Simulation summary

r2SCAN+rVV10 gives F-43m AlAs(110) on I4/mmm Na2HgO2(110) a W_sep of 1.22 J m⁻², a shortest interatomic distance across the interface of 1.75 angstrom and an interfacial dipole shift of 2.80 eV.
r2SCAN+rVV10 predicts that P63/mmc WS2(0001) on P63mc AlN(0001)A has a W_sep of 0.73 J m⁻², a shortest interatomic distance across the interface of 2.58 angstrom and an interfacial dipole shift of 0.27 eV.